Im-3m Mo (100)/Pnma SrIn2O4 (001) interface | r2SCAN+rVV10 | shortest distance across the interface 2.11 Å | dipole potential step across the interface 0.57 eV
BN (110) (zinc blende structure)–Ni (001) interface | r2SCAN+rVV10 (remark: this method failed its lab check) | W_sep 2.29 J/m2 | work of adhesion (limited to the metal's work of cohesion) 2.29 J/m2 | wetting angle 102 ° [lab value: Ni on BN (cubic): work of adhesion 0.465 J/m² (polycrystal, liquid metal, high pressure high temperature contact, from solidified droplets, wetting angle)]
YGa2 in contact with InAlAs2 (001) | r²SCAN | specific interfacial energy 0.03 J/m2
Cm B4C (010) with an I4/mmm TaNi2 (001) overlayer | r2SCAN+rVV10 with HSE06 band edges (remark: this method failed a lab check: a barrier's change between two metals on one substrate) | Ec − EF at the interface 2.25 eV | EF − Ev at the interface 1.53 eV